Lu4O5 (space group I212121) by r2SCAN+rVV10 => net magnetic moment μ 0.00 μ_B/atom
FrWCl7 (space group P-1, #2) by r2SCAN => mean atomic volume 30.2 A^3/atom
Sc2RhO5 (space group P-3c1, #165) by r2SCAN (remark: the magnetic order is undecided) => net magnetic moment μ 0.12 μ_B/atom
MnFe5 (space group P6/mmm, #191) by r2SCAN => calculated E_g 0.00 eV